Computed values

Compound  Symmetry  Case  Method  ΔE (vs. R3m phase) [meV per atom]
4H-SiC  P63mc  P63mc symmetry prior to optimization  DFT-PBEsol  -0.35